Computed values

Task: estimate the DFT (PBEsol) result for V$_4$TaC$_5$ (I4/m).
Answer: energy of formation -0.53 eV per atom

Q: What does DFT (r2SCAN) give for TiPd$_2$Ag$_4$ (C2/m)?
A: The density is 10.05 g/cm³, the mean distance to the nearest neighbour is 2.716 Å, the lattice constant a is 9.558 Å, the lattice constant b is 3.725 Å, the lattice constant c is 6.468 Å and the β of the conventional cell is 96.42 °.